First-principles data

At the r2SCAN+rVV10 with HSE06 band edges level, a film of YPtSb(110) (F-43m) on MnF2(100) (P4_2/mnm) shows a valence band lineup (YPtSb measured from MnF2) of 2.64 eV and a conduction band lineup (YPtSb measured from MnF2) of -1.54 eV.
According to r2SCAN+rVV10, Sr3BiN(110) (Pm-3m) deposited on LuNbO4(010) (C2/c) has a work of separation of 0.54 J/m2, a minimum interfacial distance of 2.64 angstrom and an interface dipole barrier of -1.97 eV.
At the r2SCAN+rVV10 with HSE06 band edges level, R3m ZrCl2(0001) on Pmn21 Te2SO7(110) shows a valence band lineup (ZrCl2 measured from Te2SO7) of 3.60 eV and a conduction band lineup (ZrCl2 measured from Te2SO7) of 0.14 eV.
According to dielectric-dependent PBE0, amorphous Ti0.7Nb0.3O2.15 on GaN (remark: a learned potential made the glass) has a theoretical band gap of the dielectric of 5.046 eV.
According to r2SCAN+rVV10 with HSE06 band edges, a film of InGaN2(100) (Pmc2_1) [wurtzite (11-20)] on CuAlO2(10-10) (P6_3/mmc) has a valence band lineup (InGaN2 measured from CuAlO2) of 1.20 eV and a conduction band lineup (InGaN2 measured from CuAlO2) of -0.71 eV.
At the r2SCAN+rVV10 level, La10Si8O3(10-10) (P6/mmm) deposited on SrGa4O7(100) (C2/c) (remark: this method failed a lab check: work of separation) shows a work of separation of 2.59 J/m2.
At the r2SCAN+rVV10 with HSE06 band edges level, a film of Ti9Se2(010) (Pbam) on SrN2O6(100) (Pa-3) (remark: this method failed a lab check: a barrier's change between two metals on one substrate) shows an Ec − EF at the interface of 0.77 eV and an EF − Ev at the interface of 5.01 eV.
According to r2SCAN+rVV10, Bi2Se3(0001) (R-3m) deposited on HfSe2(0001) (P-3m1) has a work of separation of 0.23 J/m2, a minimum interfacial distance of 3.51 angstrom and an interface dipole barrier of 0.01 eV.
At the r2SCAN with hybrid band edges level, amorphous Al0.6Si0.4O1.7 deposited on GaN (remark: a learned potential made the glass; this method failed a lab check: barrier for electrons) shows a conduction-band offset ΔEc (Al0.6Si0.4O1.7 minus GaN) of 3.379 eV.
At the r2SCAN with HSE06 band edges level, YPb3/ZnO(10-10) (remark: this method failed its lab check) shows an Ec − EF at the interface of -0.43 eV and an EF − Ev at the interface of 2.92 eV.
At the r2SCAN+rVV10 level, Ba2ZrO4(110) (I4/mmm) deposited on NbO2(100) (I4_1/a) shows a work of separation of 1.58 J/m2, a minimum interfacial distance of 1.92 angstrom and an interface dipole barrier of -0.94 eV.
According to r2SCAN with HSE06 band edges, TiSe/SiGe(100) (remark: this method failed its lab check) has an Ec − EF at the interface of 0.88 eV and an EF − Ev at the interface of 0.16 eV.